Calculations on a sheet of Mo2SeTe3 [Pm] (1 layer) with DFT (PBEsol) (remark: doubtful) yield a workfunction of 4.9 eV.

With DFT (PBEsol), we obtain for the (110) surface of chalcopyrite AgAlS2 [I-42d] (9.9 Å film) a valence band maximum below the vacuum level of 6.1 eV.

With LAK, we obtain for the cubic BAs(110) surface [F-43m] (thickness t = 13.5 Å) an EA of 4.6 eV.

With DFT (PBE), we obtain for Ge_Si× (site 5 of 5) in GeSi₅N₈ [Pm] (pure-element reservoirs, 28-atom supercell) a defect formation energy of 2.7 eV.

With DFT (PBEsol), we obtain for Ga₃AlAsSb₃ [R3m] an a-axis lattice constant of 4.252 angstrom and a unit-cell edge length c of 41.60 angstrom.

Calculations on Pd_Ti in HfTiO₄ [Pmma] (x_Pd = 25%) with DFT (PBEsol) yield an a-axis lattice constant of 3.902 angstrom, a unit cell dimension b of 3.897 angstrom, a unit-cell edge length c of 9.968 angstrom, a doped-site bond distance d_avg, averaged over the 6 nearest neighbours of 1.999 angstrom and a per-atom volume change ΔV/V0 of 0.574 %.

With DFT (r2SCAN), we obtain for AlTaO4 [C2/m] (remark: doubtful: it includes the strain energy of another functional's geometry) a ΔEf of -3.2 eV per atom.

With DFT (LDA), we obtain for the (001) surface of NiAl2 [Immm] (8.0 Å film) an average DOS within approximately ±0.2 eV of the Fermi level of 0.505 states/eV per atom.